Calculated properties

HfSe2, 2D form
functional: HSE
E_vac − E_VBM: 5.95 eV

BrISn, 2D form, keeping the PbBrI lattice
functional: GGA-PBEsol
remark: doubtful
E_vac − E_VBM: 6.29 eV

GeSb2SeTe3, 2D form, uniaxially strained by +2% along a shortest lattice vector, transverse dimensions unchanged
functional: r2SCAN+rVV10
remark: doubtful
E_vac − E_VBM: 6.06 eV

InTe, sheet, on the lattice of InSe
functional: GGA-PBE
E_vac − E_VBM: 4.99 eV

SSeTi, 2D form, keeping the SnSSe lattice
functional: GGA-PBE
remark: doubtful
E_vac − E_VBM: 5.97 eV

GeS4Sb2, 2D form
functional: GGA-PBE
remark: doubtful
E_vac − E_VBM: 5.05 eV

GaInSSe, 2D form, ε_biax = -0.5% in plane
functional: HSE06@PBE
E_vac − E_VBM: 6.33 eV

GaSe, sheet, on the lattice of GaTe
functional: PBE+D3(BJ)
E_vac − E_VBM: 5.73 eV

Mo3Se5S, sheet, +1.5% biaxial strain in its plane
functional: GGA-PBE
remark: doubtful
E_vac − E_VBM: 5.60 eV

In2S3, 2D form
functional: PBE+D4
E_vac − E_VBM: 6.08 eV

Al2PBr, sheet
functional: rSCAN
E_vac − E_VBM: 5.03 eV

MoSSe, 2D form, ε_biax = +4.8% in plane
functional: HSE06@PBE
E_vac − E_VBM: 5.58 eV